ordered Sc0.2In0.8N (I4/m)
functional: TASK
theoretical minimum direct energy gap: 2.257 eV

ordered Hf0.5Zr0.5S2 (P-3m1)
functional: r2SCAN+rVV10
theoretical minimum direct energy gap: 1.825 eV